crystal	symmetry	case	method	result
alpha-SnO	P4/nmm	+1.6% uniaxial strain along [001]	DFT-LDA	lowest optical phonon at the zone centre (negative if imaginary) 114.6 cm⁻¹
AlNbO<sub>4</sub> (aluminum niobium oxide)	Cmmm, orthorhombic	+3% [001] uniaxial strain	HSE06@PBE	computed smallest direct gap 3.624 eV